* TaNbW$_2$Se$_8$ (tantalum niobium tungsten selenide) in Pmm2, neutral Se vacancy (V$_{\mathrm{Se}}$) (site 1 of 4), 24-atom supercell, referenced to the pure elements: PET-MAD-S 1.6 (machine-learned potential) (remark: doubtful: it includes the strain energy of another functional's geometry) formation energy 2.83 eV
* LiIO$_3$ in P3, neutral I vacancy (V$_{\mathrm{I}}$), 30-atom supercell, referenced to the pure elements: SevenNet-l3i5+D3(BJ) (machine-learned potential) formation energy 6.23 eV
* intermetallic Hf$_5$Ga$_3$ in P6$_3$/mcm, neutral Hf vacancy (V$_{\mathrm{Hf}}$) (8-fold site), supercell of 32 atoms, under gallium-rich conditions: GGA-PBEsol formation energy 1.95 eV
* Ga$_8$Te$_3$Se$_3$S$_2$ in Pm, neutral Te vacancy (V$_{\mathrm{Te}}$) (site 2 of 3), 32-atom supercell, referenced to the pure elements: PBE+D3(BJ) formation energy 2.24 eV
* AlCl3 in C2/m, No. 12, neutral Li interstitial defect, (001) biaxial strain ε = +2.4%, 32-atom cell, Cl-rich limit: SevenNet-l3i5+D3(BJ) (machine-learned potential) formation energy -2.08 eV
* InS in C2/m, neutral In vacancy, under +1% of biaxial strain in the (001) plane, 36-atom cell, In-rich: r2SCAN+rVV10 (remark: doubtful: it includes the strain energy of another functional's geometry) formation energy 2.76 eV
* Ti$_2$GeSiO$_8$ in C2, neutral O vacancy (V$_{\mathrm{O}}$) (site 1 of 4), 24-atom supercell, referenced to the pure elements: GGA-PBEsol formation energy 3.68 eV
* Ge$_7$C in P3m1, neutral interstitial C (C$_{\mathrm{i}}$), supercell of 32 atoms, under carbon-rich conditions: PET-MAD-S 1.6 (machine-learned potential) formation energy 1.21 eV
* Zn$_2$InAl$_3$O$_8$ (zinc indium aluminum oxide) in Cm, neutral interstitial Zn (Zn$_{\mathrm{i}}$), 28-atom supercell, referenced to the pure elements: r²SCAN (remark: doubtful: it includes the strain energy of another functional's geometry) formation energy 4.37 eV
* cubic SrTiO$_3$ in Pm$\bar{3}$m, neutral Sr vacancy (V$_{\mathrm{Sr}}$), 35-atom supercell, referenced to the pure elements: GGA-PBE (remark: doubtful: it includes the strain energy of another functional's geometry) formation energy 8.34 eV
* Hf$_2$CN in P4/mmm, neutral Hf vacancy (V$_{\mathrm{Hf}}$) (next to 4 C and 2 N), 32-atom supercell, referenced to the pure elements: GGA-PBE formation energy 5.80 eV
* YSc$_4$InN$_6$ (yttrium scandium indium nitride) in C2, neutral F at an interstitial site (F$_{\mathrm{i}}$), 36-atom supercell, referenced to the pure elements: GGA-PBE formation energy 0.75 eV
* Sr$_2$CuO$_2$Br$_2$ in I4/mmm, neutral Cu vacancy (V$_{\mathrm{Cu}}$), 35-atom supercell, referenced to the pure elements: PBE+D3(BJ) (remark: doubtful) formation energy 1.25 eV
* body-centered cubic Li, neutral vacancy (V$_{\mathrm{Li}}$), 32-atom supercell, referenced to the pure elements: MACE-MPA-0 (machine-learned potential) formation energy 0.53 eV; vs expt.: Li (Im-3m): vacancy formation energy 0.48 eV (high end of differing experimental values)
* HfTiGe$_2$O$_8$ in Immm, neutral O vacancy (V$_{\mathrm{O}}$) (next to 2 Ge and 1 Ti), 36-atom supercell, referenced to the pure elements: GGA-PBE (remark: doubtful: it includes the strain energy of another functional's geometry) formation energy 4.02 eV
* Ge$_3$SiO$_8$ in C2/m, neutral Ge antisite on the Si site (Ge$_{\mathrm{Si}}$), 48-atom supercell, referenced to the pure elements: r²SCAN formation energy 3.12 eV
* Ba$_2$CaWO$_6$ (barium calcium tungsten oxide) in I4/m, neutral O vacancy (V$_{\mathrm{O}}$) (4-fold site), 30-atom supercell, referenced to the pure elements: GGA-PBE (remark: doubtful: it includes the strain energy of another functional's geometry) formation energy 6.28 eV
* SbAlSe3 in P3m1, neutral Al interstitial, 35-atom cell, from the pure elements: PET-OMat-S+D3(BJ) (machine-learned potential) formation energy -0.20 eV
* CdZnTe$_2$ (cadmium zinc telluride) in R3m, neutral Cd vacancy (V$_{\mathrm{Cd}}$), 28-atom supercell, referenced to the pure elements: r2SCAN+D3(BJ) (remark: doubtful: it includes the strain energy of another functional's geometry) formation energy 2.72 eV
* InAlAs$_2$ (indium aluminum arsenide) in R3m, neutral As vacancy (V$_{\mathrm{As}}$) (next to 1 Al and 3 In), 32-atom supercell, referenced to the pure elements: GGA-PBEsol (remark: doubtful) formation energy 2.36 eV
* Sn$_5$Si$_7$ (tin silicide) in P3m1, neutral Sn vacancy (V$_{\mathrm{Sn}}$) (site 5 of 5), supercell of 36 atoms, under tin-rich conditions: SevenNet-l3i5 (machine-learned potential) formation energy 2.38 eV
* In$_3$As$_2$Sb in P3m1, neutral Sb vacancy (V$_{\mathrm{Sb}}$), 24-atom supercell, referenced to the pure elements: LDA (remark: doubtful: it includes the strain energy of another functional's geometry) formation energy 2.22 eV
* LuNiP (lutetium nickel phosphide) in F$\bar{4}$3m, neutral Cu at an interstitial site (Cu$_{\mathrm{i}}$), 24-atom supercell, referenced to the pure elements: WC (remark: doubtful: it includes the strain energy of another functional's geometry) formation energy 1.93 eV
* Mg$_3$CuO$_4$ (magnesium copper oxide) in Pm$\bar{3}$m, neutral O vacancy (V$_{\mathrm{O}}$) (next to 6 Mg), 32-atom supercell, referenced to the pure elements: SCAN (remark: doubtful: it includes the strain energy of another functional's geometry) formation energy 7.35 eV
* beta-Ge3N4 in P63/m, neutral N vacancy (site 1 of 2), 28-atom cell, Ge-rich: PET-OMat-S+D3(BJ) (machine-learned potential) formation energy 2.23 eV
* Mg$_5$ZnO$_6$ (magnesium zinc oxide) in Cmmm, neutral Zn antisite on the Mg site (Zn$_{\mathrm{Mg}}$) (site 2 of 3), 24-atom supercell, referenced to the pure elements: LAK (remark: doubtful: it includes the strain energy of another functional's geometry) formation energy 2.77 eV
* intermetallic PdHf$_2$ in Fm$\bar{3}$m, neutral O at an interstitial site (O$_{\mathrm{i}}$), supercell of 24 atoms, under hafnium-rich conditions: MACE-MPA-0 (machine-learned potential) formation energy -3.63 eV
* TaMoS2Se2 in P3m1, neutral S vacancy (next to 3 Mo), 24-atom cell, from the pure elements: MACE-MPA-0 (machine-learned potential) (remark: doubtful: it includes the strain energy of another functional's geometry) formation energy 2.65 eV
* Ta2VC3 in P-3m1, neutral H interstitial, 24-atom cell, from the pure elements: LDA (remark: doubtful: it includes the strain energy of another functional's geometry) formation energy 0.58 eV
* Na2MnCoAs2 in P-4m2, neutral Na interstitial, 24-atom cell, from the pure elements: PET-OMat-S (machine-learned potential) formation energy 1.64 eV
* Ge$_2$SiN$_4$ in Cc, neutral interstitial N (N$_{\mathrm{i}}$), 28-atom supercell, referenced to the pure elements: GGA-PBE formation energy 3.68 eV
* NbC (niobium carbide) in P6$_3$/mmc, neutral H at an interstitial site (H$_{\mathrm{i}}$), supercell of 36 atoms, under niobium-rich conditions: SevenNet-0 (machine-learned potential) formation energy 1.18 eV